According to AM05, TiTa4Mo [F-43m] has a near-Fermi-level density of states (DOS, window half-width ≈ 0.2 eV) of 1.271 states/eV per atom. At the r²SCAN level, ZrGe [Pnma] (-0.75% biaxial strain in the (001) plane) shows a near-Fermi-level density of states (DOS, window half-width ≈ 0.2 eV) of 0.217 states/eV per atom, a strain energy of 1.847 meV/atom and a mean in-plane normal stress in the tension-positive convention of -2.087 GPa.